Computed values

When an O atom (neighbours Zn at 1.90 Å (which has 4 O), Zn at 1.95 Å (4 O), Zn at 1.97 Å (4 O), Zn at 2.05 Å (4 O)) in amorphous In-Zn oxide (In:Zn = 1:3) (defect-free, quenched sample 7, 1 eV broadening, energy scale calibrated to ZnO's measured peak) is calculated with LAK with a full core hole on r2SCAN geometries (remark: not checked against measurements; a learned potential made the glass), the peak cross-section of the O K-edge absorption (1st of 2 peaks) is 0.95 Mb and the peak cross-section of the O K-edge absorption (2nd of 2 peaks) is 0.55 Mb.
When a Zn atom (bonded to 3 O and 1 H; to 4 O without the defect; 1.85 Å from the defect) at interstitial H (charge -1; as H on metal; nearest metals Zn at 1.6 Å, Zn at 1.8 Å, Ga at 2.5 Å, Zn at 3.1 Å and In at 3.2 Å) in amorphous In-Ga-Zn-O (In:Ga:Zn = 1:3:6) is calculated with r2SCAN (remark: not checked against measurements; a learned potential made the glass; usually not the lowest form at this charge; without the cell's charged background, about 0.2 eV higher per unit of positive charge; with the core hole its sign may differ), the initial-state Zn 1s binding-energy shift (relative to its element's mean in the defect-free film) is 0.36 eV and the initial-state Zn 1s binding-energy shift (relative to the same atom without the defect) is 0.11 eV.
When a Ga atom (bonded to 4 O at 1.79 to 1.88 Å) in amorphous In-Ga-Zn-O (In:Ga:Zn = 2:1:3) (no defects, quench #4) is calculated with HSE06 on r2SCAN geometries (remark: such values missed their lab check; a learned potential made the glass), the quadrupole coupling C_Q of ⁷¹Ga is -14.2 MHz.
We ran optB88-vdW//rev-vdW-DF2 on WCl5 adsorbed on Si-terminated tetragonal WSi2(112) precovered with 6.4 Cl per nm² (1.24 nm² cell) (remark: the same calculation in rev-vdW-DF2 missed its lab check on clean surfaces; the surface itself rearranges; the layer has a lower arrangement that the search missed; may include a further rebuilding of the surface) and found that its adsorption energy (negative if bound) is -0.78 eV.
When a surface Al atom (bonded to 3 N; 1.9 Å below the adsorbate-free surface's top heavy atom) beside intact adsorbed ZnEt2 on AlN(0001), with three F for every four top Al atoms (coverage 1.00 per nm²) is calculated with r2SCAN ΔSCF on r2SCAN+rVV10 geometries (remark: its lab check passed, but had no case like this; the slab has an unscreened polarization field; the slab's own field lowers the top's lines by roughly 0.55 eV against the substrate's; at best metastable, as a reacted form is lower; a bond of the surface opens), the core-level Al 2p3/2 binding-energy shift (relative to the substrate's own line) is 0.71 eV and the initial-state part of the Al 2p3/2 shift (relative to the substrate's own line) is 0.59 eV.
When the gas-phase formation of AlClF2 and CH4 from Al(CH3)ClF and HF by protonolysis is calculated with PBE0-D3(BJ)//ωB97X-D3(BJ) (remark: the same calculation in ωB97M-V missed its lab check on activation energies), the activation enthalpy at 298 K (from separated reactants, singlet path) is -26.6 kJ/mol.
When a Rh substitutional (Rh_Ge) in Ge-I (minimum-energy configuration at every charge state) is calculated with HSE06 (remark: the spin is unsure), the transition level above the valence band top at a hydrostatic volume change of -1.5% (0/-1) is 0.462 eV, the transition level above the valence band top at a hydrostatic volume change of +1.5% (0/-1) is 0.474 eV, the transition level above the valence band top at -2% biaxial strain in the (001) plane in the most favourable orientation (0/-1) is 0.278 eV, the transition level above the valence band top at +2% biaxial strain in the (001) plane in the most favourable orientation (0/-1) is 0.229 eV, the transition level above the valence band top at -1% strain under uniaxial stress along [110] in the most favourable orientation (0/-1) is 0.375 eV and the transition level above the valence band top at +1% strain under uniaxial stress along [110] in the most favourable orientation (0/-1) is 0.369 eV.
We ran TASK on an O-vacancy defect close to the Al2O3 (amorphous)/ZnO(11-20) heterointerface (at a depth of 2.1 Å in amorphous Al2O3 from interface 1, 3-fold coordinated by Al) (remark: one site in one model; shallow levels aren't counted; a lower structure may be missing) and found that its stable charge across the gap of ZnO is 2 e.